* alpha-quartz SiO2 (P3_221), Se replacing O, charge -1, spin 1/2, about C1 symmetry, nucleus: O with 2 Si at 1.60 to 1.62 Å, 4.09 Å from the atom with the most spin: r2SCAN on HSE06 geometries (remark: this charge is never the stable one; in a test radical the isotropic part was over 25% off the all-electron value) isotropic ¹⁷O hyperfine constant A_iso -8.87 MHz, ¹⁷O anisotropic HFCC A_aniso (A∥ = A_iso + 2A_aniso) -0.61 MHz
* monoclinic HfO2 (P2_1/c), interstitial W atom, charge +1, spin 1/2, about C1 symmetry, nucleus: O with 3 Hf at 2.03 to 2.12 Å, 2.93 Å from the atom with the most spin: PBEsol on HSE06 geometries isotropic ¹⁷O hyperfine constant A_iso -20.0 MHz, ¹⁷O anisotropic HFCC A_aniso (A∥ = A_iso + 2A_aniso) -4.36 MHz, ¹⁷O quadrupolar coupling constant CQ 0.77 MHz, Voronoi spin population of the atom 0.041 electrons